Computed values

r2SCAN with HSE06 band edges run on Cu₂CdSnSe₂S₂ [Fmm2], V_Sn, under the most favorable growth conditions for the defect finished: formation energy (charge +2, Fermi level at VBM) = 2.40 eV, formation energy (charge +1, Fermi level at VBM) = 2.69 eV, formation energy (charge 0, Fermi level at VBM) = 3.34 eV, formation energy (charge -1, Fermi level at VBM) = 4.27 eV, formation energy (charge -2, Fermi level at VBM) = 4.86 eV, formation energy (charge -4, Fermi level at VBM) = 7.16 eV
hybrid DFT (HSE06) run on wurtzite AlN [P63mc], Ga on Al's site next to interstitial N finished: metastable (3−/2−) charge transition level above the VBM = 4.20 eV, metastable (3−/2−) charge transition level below the CBM = 1.39 eV